Calculated properties

Q: What does PBEsol give for AuAlS2 (P3m1)?
A: The volume is 17.7 Å³ per atom.

Task: estimate the PBEsol result for MoSe2F (R-3m).
Answer: volume 18.2 Å³ per atom

Q: What does HSE06 give for Ti2Fe2Ir2AlGa (P-4m2) (2 + 2 superlattice)?
A: The volume is 13.1 Å³ per atom.

Q: What does HSE06+D3 give for YLuH2ClI3 (P3m1) (1 + 1 superlattice)?
A: The volume is 24.9 Å³ per atom.